Computed values

Within PBEsol ΔSCF on HSE06 geometries, a Ga atom (bonded to 3 O at 1.88 to 2.06 Å and 1 Zn at 2.38 Å; 1.7 Å from the defect's centre; 2.2 Å into the amorphous InGaZn4O7 from the interface) at an O vacancy (charge 0; 1.0 Å into the amorphous InGaZn4O7 from the interface) in a stack of all-amorphous Al2O3-on-InGaZn4O7 stack (remark: atoms' shifts narrowly missed their lab check; one small model of the interface; includes a wider rearrangement of the stack; atoms move off their sites) is found to have a Ga 2p CLS vs. the same atom with the defect absent of -0.62 eV, an initial-state Ga 2p binding energy shift relative to the same atom in the defect-free structure of -0.08 eV and a final-state term of ΔEB(Ga 2p) relative to the same atom in the defect-free model of -0.54 eV.